gas-phase ion-pair formation e⁻ + InMe(nBu) → InMe⁻ + nBu⁺ (rearranged) + e⁻; ωB97M-V//ωB97X-D3(BJ) (remark: not checked against measurements); thermochemical threshold at 0 K: 7.78 eV
polar orthorhombic (Pca21) Hf0.5Zr0.5O2 with Co on 3.12% of the cation sites and compensating vacancies on 1.56% of the O sites, stress-free, one quasi-random Zr16Hf15CoO63 cell; DFT (r2SCAN) (remark: not checked against measurements); cell parameter a: 5.258 Å; b: 5.049 Å; c-axis lattice constant: 5.088 Å
surface step Ir(CH2CHCH2)* + H* → Ir* + CH3CHCH2* on an Ir(211) surface; r2SCAN+rVV10//rev-vdW-DF2 (remark: this method puts whole depositions too far uphill); energy change of the surface reaction, each species adsorbed on its own: 0.72 eV
Al2SiO5 on GaN(0001), O atom (bonded to 1 Si at 1.68 Å and 2 Al at 1.81 to 1.88 Å; 5.0 Å into the amorphous Al2SiO5 from the interface at the N face (000-1) of GaN) in a stack; hybrid DFT (HSE06) (remark: one small model of the interface); q_O (IAO, ground state): -0.87 e
P at the Σ9 symmetric tilt boundary with GB plane (114) and tilt axis [1-10] in bcc W, 0.85 nm² per solute atom; DFT (r2SCAN) (remark: not checked against measurements); E(solute at its as-cleaved free-surface site) − E(solute on a substitutional site in bulk W): -4.37 eV
I⁻ production by DEA to gas-phase NOI with NO as the neutral fragment; PBE0-D3(BJ)//ωB97X-D3(BJ) (remark: not checked against measurements); thermochemical threshold at 0 K: -2.23 eV
iridium monosilicide in Pnma, no. 62, random distribution of Si on the Ir sublattice, 12% of Ir sites, equivalent to 6.0 per 100 total lattice sites; DFT-PBEsol (remark: a cell changed shape, which a film might not allow); typical Ir–Ir NN distance: 2.79 Å; typical separation of Ir from its nearest Si neighbour: 2.37 Å; typical Si–Si NN distance: 2.66 Å
Ir(acac)3 adsorbed on hydroxylated α-Al2O3(0001), with 15.3 bridging OH per nm², undissociated, 0.73 molecules/nm²; r2SCAN+rVV10 (remark: not checked against measurements); adsorption energy, negative when adsorption is favourable: -0.89 eV
β-silicon nitride, Si-site Sb, total magnetic moment 1 μB for q = 0 and 0 μB for q = -1, metastable configuration at q = -1; hybrid DFT (HSE06) (remark: one charge is never the lowest (negative U); such energies were too low in their lab check); vertical PL energy, conduction band electron captured by the defect at q = 0: 1.01 eV; vertical photoionisation energy for electron release from charge state -1: 3.29 eV; vertical emission energy for radiative hole capture at charge state -1: 2.47 eV; vertical absorption energy for exciting a valence band electron to the defect at charge 0: 4.76 eV
β-gallium oxide in C2/m, no. 12, v(Ga)-mediated B(Ga) diffusion, path: the lowest for long-range travel along one line, charge -3; DFT-PBEsol (remark: a rival form or path lies close; not checked against measurements); activation volume for migration (positive when the barrier increases with pressure): -0.8 Å3; strain derivative of the migration barrier for biaxial strain in the (001) plane (tensile positive): -4 meV/%; strain sensitivity of the diffusion (migration) barrier, ∂Em/∂ε, uniaxial stress along [100], tension positive: -2 meV/%
Sc-doped polar orthorhombic Hf0.5Zr0.5O2 (Pca2₁) with Sc on 6.25% of cation sites and charge-compensating vacancies on 1.56% of O sites, (111) film, -1% biaxial strain, one Hf15Zr15Sc2O63 SQS; r2SCAN+rVV10 (remark: not checked against measurements); cell parameter a: 5.214 Å; b: 5.018 Å; c-axis lattice constant: 5.066 Å
gaseous [Be(NEt2)2]2; PBE0-D3(BJ); shortest center-to-ligand Be-N distance: 1.538 Å; d_max(Be-N), center to ligand: 1.703 Å; IAO partial charge of the central Be atom: 1.54 e; net atomic charge of the central beryllium atom by Bader partitioning: 1.69 e; intramolecular distance between the two central atoms: 2.202 Å
YRhB4 in Pbam, no. 55, DFT-r2SCAN optimised structure, c0 < a0 < b0; DFT (r2SCAN); ⟨vF⟩: 4.00 ×10⁵ m/s
Cl-adsorbed Mo(100) (θ = 7.6 Cl/nm², initially adsorbate-free surface), removal of one surface atom as MoCl5(g), 0.79 nm^2 surface supercell; rev-vdW-DF2//r2SCAN+rVV10 (remark: not checked against measurements; an upper bound; r2SCAN+rVV10's magnetism here may be an artefact); lowest-energy removal cost among the sites examined, any ligands taken off the surface: 10.46 eV
half-Heusler MgNiSb in F-43m, no. 216, monocrystalline with (001) top facet, current flow in the plane of that facet and normal to [110], zero surface specularity; r2SCAN + a Boltzmann size-effect model (remark: not checked against measurements; its bulk resistivity comes from a calculation that missed its lab check); film resistivity ρ at t = 5 nm, T = 295 K: 18.5 μΩ·cm; film resistivity ρ at t = 10 nm, T = 295 K: 14.0 μΩ·cm; film resistivity ρ at t = 20 nm, T = 295 K: 11.3 μΩ·cm
LiF surface with (100) orientation, reaction Li* + F* + SiH4(g) → LiH* + SiH3F(g) at a top Li atom (originally bonded to 5 F), 1.18 nm^2 surface supercell; rev-vdW-DF2//r2SCAN+rVV10 (remark: not checked against measurements); energy change on ligand uptake: 1.46 eV
monoclinic hafnium oxide in P21/c, no. 14, O-site C neighboring Hf-site Ti, global-minimum configuration found for each charge state; hybrid DFT (HSE06) (remark: its two charges lie on unlike sites or axes; not checked against measurements); CTL (+4/+2) referenced to the valence band edge, cell volume changed hydrostatically by -1.5%: 2.254 eV; CTL (+4/+2) referenced to the valence band edge, cell volume changed hydrostatically by +1.5%: 2.395 eV; defect level E(+4/+2) − Ev, (001) biaxial strain of -2%: 2.398 eV; defect level E(+4/+2) − Ev, (001) biaxial strain of +2%: 2.379 eV; thermodynamic transition level ε(+4/+2) relative to the valence band maximum, uniaxial stress along [100] giving -1% strain: 2.330 eV; thermodynamic transition level ε(+4/+2) relative to the valence band maximum, uniaxial stress along [100] giving +1% strain: 2.313 eV
dissociation of adsorbed Ru(CH3CH) into Ru* and CH3CH* on Ru(0001); r2SCAN+rVV10//rev-vdW-DF2 (remark: this method puts whole depositions too far uphill); energy change of the surface reaction, each species adsorbed on its own: -0.17 eV
Pd3Si-terminated Fe2P-type Pd2Si(0001) / 7 atomic planes of N-terminated rock-salt TiN(111) / Pd3Si-terminated Fe2P-type Pd2Si(0001) junction, bottom layer first, near-coincidence cell with 3, 13 and 3 surface unit cells, strain no more than 2.6%, twist angles between neighbouring crystals' close-packed directions θ1 = 7°, θ2 = 7°, leads mutually twinned; DFT (r2SCAN) (remark: an idealized interface); interlayer separation d (lower Pd2Si/TiN): 1.81 Å; minimum Si–N separation across the lower Pd2Si/TiN interface: 1.75 Å; minimum Si–Ti separation across the lower Pd2Si/TiN interface: 2.72 Å; minimum Pd–N separation across the lower Pd2Si/TiN interface: 2.07 Å; minimum Pd–Ti separation across the lower Pd2Si/TiN interface: 2.83 Å
4H-SiC in P63mc, P on Si's site next to interstitial C, 4H polytype, charge 0, spin 1/2, on the hexagonal site of Si, about Cs symmetry, nucleus: P with 4 C at 1.67 to 1.82 Å, part of the defect, 1.67 Å from the atom with the most spin; DD-PBE0 on HSE06 geometries (remark: the isotropic part lacks core polarization); A_iso(³¹P): -52.2 MHz; anisotropic part of the ³¹P hyperfine tensor, (A∥ − a_iso)/2: -3.74 MHz
unimolecular decomposition of the isolated Ge(SiH3)4 cation to Ge(SiH3)3 + SiH3⁺; ωB97M-V//ωB97X-D3(BJ) (remark: not checked against measurements); dissociation energy D_0: 2.33 eV
*NH3 + *Br → *NH2 + *HBr over Mo/N-terminated β-phase Mo2N(001); harmonic transition-state theory on r2SCAN+rVV10//rev-vdW-DF2 (remark: the same calculation in rev-vdW-DF2 missed its lab check on barriers; the program warned about an electronic state); log10 of the forward reaction rate per site in s⁻¹ at unit coverages and 200 °C: -8.8; log10 of the forward reaction rate per site in s⁻¹ at unit coverages and 300 °C: -5.3; log10 of the forward reaction rate per site in s⁻¹ at unit coverages and 400 °C: -2.7
TiBr4 on the 2×1 reconstructed Si(100) surface terminated by one H per dimer atom, undissociated, 0.85 molecules/nm²; ωB97M-V//r2SCAN+rVV10 (remark: not checked against measurements); adsorption energy, negative when adsorption is favourable: -0.50 eV
Nd-doped polar orthorhombic ZrO2 (Pca2₁) with Nd on 6.25% of cation sites and charge-compensating vacancies on 1.56% of O sites, zero external stress, single Zr30Nd2O63 SQS cell, concerted ferroelectric switching by O migration across the cation layers via Pbcm; DFT (r2SCAN) (remark: not checked against measurements); switching barrier Eb: 136.1 meV per formula unit; energy of the switched state referenced to the as-built state, dopants staying on the same sites: 4.5 meV per formula unit; half of the polarisation reversal 2P_s along the c-axis: 67.3 μC cm⁻²
gas-phase dissociation SiCl2(OSiMe3) → SiCl(OSiMe3) + Cl; PBE0-D3(BJ)//ωB97X-D3(BJ) (remark: not checked against measurements); bond cleavage energy at 0 K: 2.95 eV
diamond-cubic germanium; DFT-PBEsol (remark: the host's gap nearly or wholly closes in this functional); k_stretch(Ge–Ge) for the 4 closest Ge atoms: 6.6 eV/Å²
Cu2O(100) with 5.6 bridging OH/nm² (model of native copper oxide), tetrakis(dimethylamido)hafnium adsorbed on a full inhibitor layer of aniline (bound by aniline + OH* → C6H6N* + H2O; 4.2 per nm²), simulation cell cross-section 1.43 nm²; transition-state theory on optB88-vdW//r2SCAN+rVV10 (remark: not checked against measurements; with estimated vibrations); Arrhenius activation energy of molecular desorption at 250 °C: 0.81 eV; lg(k_des/s⁻¹), molecular desorption, T = 150 °C: 9.4; lg(k_des/s⁻¹), molecular desorption, T = 250 °C: 11.3; lg(k_des/s⁻¹), molecular desorption, T = 350 °C: 12.5
O segregant at the N-terminated Ir(111)/WC-type TaN(0001) coincidence interface, solute coverage 1 atom per 1.02 nm², 16:13 coincidence cell, 13.9° rotation, TaN strained 2.7% and 2.7%; DFT-PBEsol (remark: the same calculation in r2SCAN missed its lab check; an idealized interface, with no sites tried inside the TaN; the fracture surfaces are metastable); Rice-Wang change in work of separation per solute atom, solute on the Ir fracture surface (negative if embrittling): -1.97 eV
an O vacancy holding one H in amorphous Ga-Zn oxide (Ga:Zn = 1:5); DFT (r2SCAN) (remark: a learned potential made the glass; not checked against measurements; leaves out levels buried in the valence band; some of its traps are shallow in r2SCAN, and may ionise in a larger cell); σ(occupied KS defect level) over sites, q = -1: 0.34 eV
asymmetric 22.6° grain boundary (13 -11 3)/(7 13 -9) (Σ13) in L12 Al3Sc; r2SCAN + Landauer transport (remark: this method missed its lab check on pure metals' clean boundaries; a form of nearly equal energy has another resistance); resistance–area product (RA): 1.52 fΩ m²; average reflection probability R for electrons incident from the (13 -11 3) grain: 46.6 %; average reflection probability R for electrons incident from the (7 13 -9) grain: 45.5 %; ballistic Landauer conductance per unit area: 0.3024 ×10¹⁵ S/m²
a-In-Zn-O (cation ratio In:Zn = 1:1), Zn atom (bonded to 4 O; 3.55 Å from the defect) at interstitial H (charge +1; as a hydroxyl; nearest metals Zn at 2.4 Å, In at 2.5 Å, Zn at 2.6 Å, In at 2.6 Å and In at 2.7 Å); LAK on r2SCAN geometries (remark: such values missed their lab check; a learned potential made the glass); ⁶⁷Zn quadrupolar coupling constant C_Q: -14.8 MHz
In-Ga-Zn oxide (amorphous, 2:1:3 metal atomic ratio), In atom (with a share of the trapped electrons; neighbours O at 2.10, 2.17 and 2.28 Å; nearest metal Ga at 2.66 Å; 1.72 Å from the defect) at an O vacancy holding one H (charge -1; as H on metal; the missing O was bonded to 1 In, 2 Ga and 1 Zn; nearest metals Ga at 1.3 Å, In at 1.7 Å, Zn at 2.7 Å, Ga at 3.1 Å and Zn at 3.3 Å); DFT (r2SCAN) (remark: such values missed their lab check, which had only other elements; a learned potential made the glass; metals trap two of the electrons, and in HSE06 such forms are almost never as stable as charge +1; the sign means little, as η is near 1); ¹¹⁵In C_Q: -312 MHz; asymmetry ηQ of the quadrupole coupling tensor: 0.95